compound	symmetry	system	functional	result
Hf4CN	I41md	-	r2SCAN meta-GGA	density 12.95 g/cm³; energy above competing phases 38 meV/atom; cohesive energy 7.35 eV/atom; states at Fermi level 0.42 per eV per atom
Zr2TiSiO8	P2	-	r2SCAN meta-GGA	energy of formation -3.29 eV/atom
Cd4SiS6	Cc	-	r2SCAN meta-GGA	net moment 0.00 μB/atom
Sc3Ti5N8	R-3m	-	r2SCAN meta-GGA	elongation of the equilibrium shape 1; flatness of the equilibrium shape 1; share of the equilibrium shape on its main form of face 100 %; mean surface energy of the equilibrium shape 1.42 J/m²; formation energy of a 5 nm particle -1.894 eV per atom; sphericity of the equilibrium shape 0.81
Cs8Hg7TiH8F48	Cm	-	r2SCAN meta-GGA	shear modulus 7 GPa; Young's modulus 19 GPa
AlHf3N4	Pm-3m	-	r²SCAN+rVV10	density 11.58 g/cm³; energy above competing phases 296 meV/atom; cohesive energy 7.00 eV/atom; states at Fermi level 0.27 per eV per atom
SiO2	I-42d	Ag_i	r2SCAN meta-GGA	binding energy of one added Ag atom -3.35 eV; volume that one added Ag atom takes up 28.4 Å³; change of the cell's net moment with one Ag atom added 1 μB
La3Ru8B6(113) surface	Fmmm	-	r2SCAN meta-GGA	surface energy 1.91 J/m2